Simulation summary

silicon carbide (Cm), [010] axis strained uniaxially by +0.8% / DFT-PBEsol / mean density of states in a window of roughly ±0.2 eV centred on EF: 0.211 states/eV per atom / ΔE vs. the undeformed cell: 0.358 meV/atom / uniaxial stress σ (positive in tension): 1.867 GPa
wurtzite AlAs (P63mc) / PET-OMAD-S+D3(BJ) (machine-learned potential) / G_Hill: 33.66 GPa / Young's modulus (Voigt–Reuss–Hill average): 87.08 GPa / C11: 119.1 GPa / C12: 53.78 GPa / C13: 35.36 GPa / C33: 145.3 GPa [measured: AlAs (F-43m): shear modulus 42.4 GPa, Young's modulus 116 GPa]
CoNdB2 (Pmn2_1) / DFT-PBE / E_f: -0.3 eV atom⁻¹
zinc-blende HgSe (F-43m), +2.4% biaxial strain in the (111) plane / DFT-r2SCAN / ΔE vs. the undeformed cell: 8.442 meV/atom / half-trace of the in-plane stress tensor (compression negative): 1.905 GPa
ordered Sn0.25Si0.75O2 (C2) / rigid-ion Morse (force field) (remark: without LO-TO splitting) / ω_max(Γ): 1057 cm-1
InBAsSb (Pmm2) / PET-OMat-S (machine-learned potential) (remark: without LO-TO splitting) / ω_max(Γ): 647 cm-1
Cs2TiF6 (P-3m1) / DFT-PBEsol / lowest optical phonon frequency at Γ (imaginary shown as negative): 51.15 cm-1 / average ε∞: 2.483 / n∞ (orientational average): 1.576 / optical anisotropy Δn (ne − no): -0.033
W3TaS8 (Cm), (100) plane strained biaxially by -1% / PBE+D3(BJ) (remark: doubtful) / mean density of states in a window of roughly ±0.4 eV centred on EF: 0.236 states/eV per atom